Computed values

| Crystal | Case | Theory | Remark | Result |
|---|---|---|---|---|
| clean Si(001)-2×1 treated in a periodic cell of four dimers | reaction Si2H6(g) → Si2H5* + H* (dissociative adsorption) at the two atoms of one dimer (bare Si and bare Si), 1.18 nm² surface cell | transition-state theory on rev-vdW-DF2//r²SCAN+rVV10 | r2SCAN+rVV10 missed its lab check on barriers | lg(r/s⁻¹) per free surface site, gas → TS, 1 Torr, 400 °C 3.4; lg(r/s⁻¹) per free surface site, gas → TS, 1 Torr, 600 °C 2.9; lg(r/s⁻¹) per free surface site, gas → TS, 1 Torr, 800 °C 2.7; lg(r/s⁻¹) per free surface site, gas → TS, 1 Torr, 1000 °C 2.5; log10 of the rate constant in s⁻¹ from the adsorbed state at 400 °C 10.9; log10 of the rate constant in s⁻¹ from the adsorbed state at 600 °C 11.2 |
| amorphous SiO2 surface with an OH density of 4.1 nm⁻² | reaction O-H* + HfCl4 → O-HfCl3* + HCl (first ligand exchange), 1.45 nm² surface cell | transition-state theory on rev-vdW-DF2//r²SCAN+rVV10 | r2SCAN+rVV10 missed its lab check on barriers; one patch of a glass that a learned potential made; the products lie above the transition state; the reference surface relaxed to a lower form | lg(r/s⁻¹) per free surface site, gas → TS, 1 Torr, 300 °C 4.3; lg(r/s⁻¹) per free surface site, gas → TS, 1 Torr, 400 °C 3.7; log10 of the rate constant in s⁻¹ from the adsorbed state at 100 °C 6.0; log10 of the rate constant in s⁻¹ from the adsorbed state at 200 °C 7.4; log10 of the rate constant in s⁻¹ from the adsorbed state at 300 °C 8.3; log10 of the rate constant in s⁻¹ from the adsorbed state at 400 °C 8.9 |